DFT results

Within r2SCAN ΔSCF on r2SCAN+rVV10 geometries, a surface Hf atom (bonded to 5 O, and to F of the adsorbate; 2.0 Å below the adsorbate-free surface's top heavy atom) beside reacted NF3 (split into FN (on O) and 2 × F (on Hf)) on hydroxylated monoclinic HfO2(-111), with 2.3 terminal OH and 2.3 bridging OH per nm² (coverage 0.76 per nm²) (remark: its lab check passed, but had no case like this; other products may be lower; less sure for a transition metal in a compound) is found to have a Hf 4f7/2 core-level shift with respect to the substrate line of 0.41 eV, a Hf 4f7/2 CLS in the initial-state approximation, relative to the substrate peak of 0.25 eV and a final-state (screening) contribution to the Hf 4f7/2 binding energy shift from the substrate line of 0.16 eV.